compound & case & functional & remark & result \\
\hline
O-deficient, Ba-doped monoclinic HfO$_2$ (P21/c), 3.12% of cation sites holding Ba and 1.56% of O sites empty for charge neutrality & clamped to the polar phase's (111) plane at +1% biaxial strain, in its own lowest orientation, one quasi-random Hf31BaO63 cell & r²SCAN+rVV10 & - & cell volume normalised by the number of cation sites 33.02 Å^3; in-plane film stress, averaged over the two in-plane directions (tensile > 0) -5.6 GPa \\
O-deficient, In-doped monoclinic ZrO$_2$ (P21/c), 6.25% of cation sites holding In and 1.56% of O sites empty for charge neutrality & clamped to the polar phase's (111) plane at +2% biaxial strain, in its own lowest orientation, one quasi-random Zr30In2O63 cell & r²SCAN+rVV10 & - & cell volume normalised by the number of cation sites 34.08 Å^3; in-plane film stress, averaged over the two in-plane directions (tensile > 0) -2.0 GPa \\
o-ZrO$_2$ (Pca2₁, polar) with 3.12% of O sites vacant and uncompensated & (111) film at 0% biaxial strain, Zr32O62 cell & r²SCAN+rVV10 & - & cell volume normalised by the number of cation sites 33.75 Å^3; d$_{polar}$, anion average, referenced to fluorite sites 0.308 Å; in-plane film stress, averaged over the two in-plane directions (tensile > 0) -0.2 GPa \\
zinc blende Al0.67Sc0.33N with Mg on 4.17% of the cation sites and O on 4.17% of the anion sites & stress-free, one quasi-random Al30Sc16Mg2N46O2 cell & r²SCAN+rVV10 & - & cell volume normalised by the number of cation sites 23.39 Å^3 \\
vacancy-compensated N-doped tetragonal HfO$_2$ (P42/nmc), with N on 3.12% of anion sites and vacancies on 1.56% of O sites & clamped to the polar phase's (111) plane at 0% biaxial strain, in its own lowest orientation, Hf32O61N2 cell & r²SCAN+rVV10 & the tetragonal cell is distorted, and is tetragonal only on average & cell volume normalised by the number of cation sites 33.22 Å^3; in-plane film stress, averaged over the two in-plane directions (tensile > 0) 1.9 GPa \\
orthorhombic antipolar Hf$_{0.5}$Zr$_{0.5}$O$_2$ (space group No. 61, Pbca) containing calcium on 3.12% of its cation sites and charge-balancing oxygen vacancies on 1.56% of its O sites & clamped to the polar phase's (111) plane at +3% biaxial strain, in its own lowest orientation, one quasi-random Zr16Hf15CaO63 cell & r²SCAN+rVV10 & - & cell volume normalised by the number of cation sites 34.78 Å^3; in-plane film stress, averaged over the two in-plane directions (tensile > 0) 10.4 GPa \\
polar Pca2₁ orthorhombic Hf$_{0.5}$Zr$_{0.5}$O$_2$ & (111) film at 0% biaxial strain, one quasi-random Hf16Zr16O64 cell & r²SCAN+rVV10 & - & cell volume normalised by the number of cation sites 33.50 Å^3; d$_{polar}$, anion average, referenced to fluorite sites 0.287 Å; in-plane film stress, averaged over the two in-plane directions (tensile > 0) 0.0 GPa \\
Ca-Zr co-doped wurtzite GaN with 8.33% Ca and 8.33% Zr on the cation sites & stress-free, one quasi-random Ga40Ca4Zr4N48 cell, lowest unconstrained path found for polarization reversal in 48 formula units & r²SCAN+rVV10 & - & cell volume per cation at the saddle point 24.61 Å^3; axial ratio c/a of the saddle-point configuration 1.604; computed band gap E$_g$ (at the transition state) 1.99 eV \\
polar orthorhombic (Pca21) HfO2 with Lu on 6.25% of the cation sites and compensating vacancies on 1.56% of the O sites & stress-free, one quasi-random Hf30Lu2O63 cell, uniform polarization reversal through the tetragonal structure & r²SCAN+rVV10 & the tetragonal structure is distorted & cell volume per cation at the saddle point 33.41 Å^3; computed band gap E$_g$ (at the transition state) 4.41 eV \\
wurtzite GaN doped with 33.3% Y on the cation sites & (0001) film at +1% biaxial strain, one quasi-random Ga32Y16N48 cell, lowest unconstrained path found for polarization reversal in 48 formula units & r²SCAN+rVV10 & - & cell volume per cation at the saddle point 26.92 Å^3; axial ratio c/a of the saddle-point configuration 1.538; computed band gap E$_g$ (at the transition state) 1.91 eV \\
wurtzite Al$_{0.67}$Sc$_{0.33}$N with 2.08% Ca on the cation sublattice and 2.08% O on the anion sublattice & stress-free, one quasi-random Al31Sc16CaN47O cell, lowest unconstrained path found for polarization reversal in 48 formula units & r²SCAN+rVV10 & - & cell volume per cation at the saddle point 23.48 Å^3; axial ratio c/a of the saddle-point configuration 1.513; computed band gap E$_g$ (at the transition state) 3.28 eV \\
wurtzite AlN doped with 8.33% Gd on the cation sites & stress-free, one quasi-random Al44Gd4N48 cell & r²SCAN+rVV10 & - & cell volume normalised by the number of cation sites 21.89 Å^3; lattice constant ratio (c/a) 1.589; mean internal coordinate u 0.3839 \\